We ran rev-vdW-DF2 on CH3C(CH2)OH adsorbed on Rh(111) (remark: this method missed its lab check) and found that its chemisorption or physisorption energy (negative if bound) is -1.36 eV and its formation energy referenced to gas-phase CH4, H2O and H2 is 1.99 eV. We ran r2SCAN+rVV10 on Zr(NEtMe)4 adsorbed on Si0.5Ge0.5(100)-(2×1), with one H on each dimer atom (molecular adsorbate, areal density 0.41 nm⁻²) (remark: not checked against measurements; one random arrangement of the alloy) and found that its E_slab+ads − E_slab − E_ads,free is -0.75 eV. We ran RPBE-D3//r2SCAN+rVV10 on tricarbonyl(1,3-cyclohexadiene)ruthenium adsorbed on β-Si3N4(0001) with 6.0 F and 6.0 NH per nm² (molecular adsorbate, areal density 0.67 nm⁻²) (remark: not checked against measurements) and found that its E_slab+ads − E_slab − E_ads,free is -0.57 eV. When HF adsorbed on chlorinated α-Al2O3(0001), with 5.1 terminal Cl and 5.1 bridging OH per nm² (coverage 0.73 per nm², intact) is calculated with r2SCAN+rVV10 (remark: not checked against measurements), the E_slab+ads − E_slab − E_ads,free is -0.52 eV. When MeOH adsorbed on bare Co(0001) (coverage 1.19 per nm², intact) is calculated with RPBE (remark: the same calculation in r2SCAN+rVV10 missed its lab check), the E_slab+ads − E_slab − E_ads,free is -0.07 eV. When cod adsorbed on Cu(111) (cod: 1,5-cyclooctadiene) is calculated with rev-vdW-DF2 (remark: this method missed its lab check), the chemisorption or physisorption energy (negative if bound) is -0.71 eV and the E_f (vs. CH4(g), H2(g)) is 7.48 eV. When AlMeCl2 adsorbed on bare RuAl(110) (molecular adsorbate, areal density 1.00 nm⁻²) is calculated with r2SCAN+rVV10 (remark: this method missed its lab check; counts from the monomer, though the vapour can be largely dimers; at best metastable, as a reacted form is lower in r2SCAN+rVV10), the E_slab+ads − E_slab − E_ads,free is -2.40 eV. We ran RPBE-D3//r2SCAN+rVV10 on CH3F on clean Si(100)-p(2×2) with buckled dimers (molecular adsorbate, areal density 0.85 nm⁻²) (remark: the same calculation in r2SCAN+rVV10 missed its lab check) and found that its E_slab+ads − E_slab − E_ads,free is -0.23 eV. When SiH4 on chlorinated monoclinic HfO2(-111) with 2.3 singly coordinated (terminal) and 6.9 bridging Cl per nm² (molecular adsorbate, areal density 0.76 nm⁻²) is calculated with HSE06-D3//r2SCAN+rVV10 (remark: not checked against measurements), the E_slab+ads − E_slab − E_ads,free is -0.27 eV. We ran RPA+rSE@PBEsol//r2SCAN+rVV10 on AlMe3 adsorbed on bare AlN(10-10) (coverage 1.08 per nm², intact) (remark: not checked against measurements; counts from the monomer, though the vapour can be largely dimers; at best metastable, as a reacted form is lower in r2SCAN+rVV10) and found that its E_slab+ads − E_slab − E_ads,free is -2.78 eV. When InMe3 adsorbed on fluorinated monoclinic ZrO2(-111), with 18.0 F per nm² (molecular adsorbate, areal density 0.75 nm⁻²) is calculated with RPBE-D3//r2SCAN+rVV10 (remark: not checked against measurements; partly dissociated, with a bond stretched by over 18%; the surface is metastable, as it has a lower form; at best metastable, as a reacted form is lower in r2SCAN+rVV10; a bond of the surface opens), the E_slab+ads − E_slab − E_ads,free is -0.50 eV. We ran r2SCAN+rVV10 on CF2(ads) on bare β-phase Mo2N(001) (molecular adsorbate, areal density 0.69 nm⁻²) (remark: this method missed its lab check; the surface is metastable, as it has a lower form; at best metastable, as a reacted form is lower in r2SCAN+rVV10; a bond of the surface opens) and found that its E_slab+ads − E_slab − E_ads,free is -2.81 eV. When CO adsorbed on Ru(0001) precovered with 11.8 O per nm² (1.02 nm² cell) is calculated with RPBE//rev-vdW-DF2 (remark: the same calculation in rev-vdW-DF2 missed its lab check on clean surfaces), the chemisorption or physisorption energy (negative if bound) is -1.20 eV and the change in E_ads with respect to the pristine surface (positive = less strongly bound) is 0.44 eV. When InMe3 adsorbed on bare bixbyite Y2O3(111) (molecular adsorbate, areal density 0.52 nm⁻²) is calculated with rev-vdW-DF2//r2SCAN+rVV10 (remark: not checked against measurements), the E_slab+ads − E_slab − E_ads,free is -1.74 eV. We ran RPBE-D3//r2SCAN+rVV10 on Mo(CO)6 adsorbed on α-cristobalite SiO2(101) with 4.9 Si-CH3 per nm² (coverage 0.61 per nm², intact) (remark: not checked against measurements) and found that its E_slab+ads − E_slab − E_ads,free is -0.40 eV. When adsorbed CH3NH2 on Si-terminated NiSi2(111) is calculated with optB88-vdW//rev-vdW-DF2 (remark: the same calculation in rev-vdW-DF2 missed its lab check), the chemisorption or physisorption energy (negative if bound) is -1.07 eV and the formation energy referenced to gas-phase CH4, NH3 and H2 is -0.04 eV. We ran ωB97M-V//r2SCAN+rVV10 on adsorbed (CH3)3In on a bare GaAs(110) surface (molecular adsorbate, areal density 0.74 nm⁻²) (remark: the same calculation in r2SCAN+rVV10 missed its lab check; partly dissociated, with a bond stretched by over 18%; at best metastable, as a reacted form is lower in r2SCAN+rVV10) and found that its E_slab+ads − E_slab − E_ads,free is -1.46 eV. We ran rev-vdW-DF2 on Ta(NtBu)(NEt2)3 adsorbed on Mo(110), with half a layer of O in threefold hollows (2×1) (molecular adsorbate, areal density 0.55 nm⁻²) (remark: not checked against measurements) and found that its E_slab+ads − E_slab − E_ads,free is -1.69 eV. When O3 adsorbed on Pt(111) is calculated with optB88-vdW//rev-vdW-DF2 (remark: the same calculation in rev-vdW-DF2 missed its lab check), the chemisorption or physisorption energy (negative if bound) is -1.93 eV and the E_f (vs. H2O(g), H2(g)) is 6.59 eV. We ran ωB97M-V//r2SCAN+rVV10 on (3-dimethylaminopropyl)dimethylindium adsorbed on hydroxylated wurtzite ZnO(0001), with 5.6 bridging OH per nm² (molecular adsorbate, areal density 0.92 nm⁻²) (remark: not checked against measurements; partly dissociated, with a bond stretched by over 18%; the slab has an unscreened polarization field; a bond of the surface opens) and found that its E_slab+ads − E_slab − E_ads,free is -1.95 eV. When C2H6 on clean Ge(100)-p(2×2) with buckled dimers (molecular adsorbate, areal density 0.78 nm⁻²) is calculated with RPBE-D3//r2SCAN+rVV10 (remark: the same calculation in r2SCAN+rVV10 missed its lab check), the E_slab+ads − E_slab − E_ads,free is -0.24 eV. We ran HSE06-D3//r2SCAN+rVV10 on CH4 on 4H-polytype SiC(0001) whose top Si atoms each carry one H (molecular adsorbate, areal density 1.02 nm⁻²) (remark: not checked against measurements) and found that its E_slab+ads − E_slab − E_ads,free is -0.13 eV. We ran RPBE//rev-vdW-DF2 on adsorbed CH3C(CH3)NH on Si-terminated TaSi2(10-12) (remark: the same calculation in rev-vdW-DF2 missed its lab check) and found that its chemisorption or physisorption energy (negative if bound) is -0.59 eV and its formation energy referenced to gas-phase CH4, NH3 and H2 is 2.89 eV. When atomic I adsorbed on Si/Ti-terminated C54-TiSi2(131) (axes a < b < c) is calculated with rev-vdW-DF2 (remark: this method missed its lab check), the chemisorption or physisorption energy (negative if bound) is -3.20 eV and the E_f (vs. HI(g), H2(g)) is -2.07 eV. When Co(CO)3(NO) adsorbed on Si-terminated CoSi2(111) precovered with 16.1 Si per nm² (1.12 nm² cell) is calculated with optB88-vdW//rev-vdW-DF2 (remark: the same calculation in rev-vdW-DF2 missed its lab check on clean surfaces), the chemisorption or physisorption energy (negative if bound) is -0.92 eV. We ran rev-vdW-DF2 on SiCl2 adsorbed on bare Ir(111) (coverage 0.98 per nm², intact) (remark: the same calculation in r2SCAN+rVV10 missed its lab check; at best metastable, as a reacted form is lower in r2SCAN+rVV10) and found that its E_slab+ads − E_slab − E_ads,free is -3.40 eV. We ran r2SCAN+rVV10//rev-vdW-DF2 on WCl3 adsorbed on W(110) (remark: the same calculation in rev-vdW-DF2 missed its lab check; some starts fell apart, so it may be short-lived) and found that its chemisorption or physisorption energy (negative if bound) is -5.81 eV and its formation energy, ΔE_form, using solid W, HCl gas and H2 gas as references is -4.09 eV. When TiCl4 adsorbate on a clean TiN(100) substrate (molecular adsorbate, areal density 0.86 nm⁻²) is calculated with r2SCAN+rVV10 (remark: this method missed its lab check), the E_slab+ads − E_slab − E_ads,free is -4.39 eV. When AlHMe2 adsorbed on bare NiSi(010), in the setting Pnma, whose b is the shortest axis (molecular adsorbate, areal density 0.89 nm⁻²) is calculated with r2SCAN+rVV10 (remark: not checked against measurements; partly dissociated, with a bond stretched by over 18%; the thin slab distorts; counts from the monomer, though the vapour can be largely dimers; the surface is metastable, as it has a lower form; at best metastable, as a reacted form is lower in r2SCAN+rVV10), the E_slab+ads − E_slab − E_ads,free is -2.20 eV. We ran r2SCAN+rVV10 on HF on the (111) face of fluorinated bixbyite In2O3 with 10.1 F/nm² (molecular adsorbate, areal density 0.56 nm⁻²) (remark: not checked against measurements; one of several forms of this termination) and found that its E_slab+ads − E_slab − E_ads,free is -1.19 eV. We ran RPBE//rev-vdW-DF2 on SiH4* on Co/Si-terminated CoSi(100) precovered with 20.5 Co*/nm² (supercell area of 1.17 nm²) (remark: the same calculation in rev-vdW-DF2 missed its lab check on clean surfaces; it may split as it lands) and found that its chemisorption or physisorption energy (negative if bound) is -1.00 eV. We ran r2SCAN+rVV10//rev-vdW-DF2 on Al/Ir-terminated IrAl(110) with adsorbed IrH(PF3)4 (remark: the same calculation in rev-vdW-DF2 missed its lab check) and found that its chemisorption or physisorption energy (negative if bound) is -0.71 eV and its formation energy taking Ir(s), HF(g), PH3(g) and H2(g) as the reference states is -9.34 eV.